DFT results

When tetragonal BaPbF₄ (space group P4/mmm) is calculated with HSE06 (remark: doubtful: it includes the strain energy of another functional's geometry), the PbF₂–BaF₂ mixing energy (Fm3̄m endmembers as reference) is 8.040 meV atom⁻¹.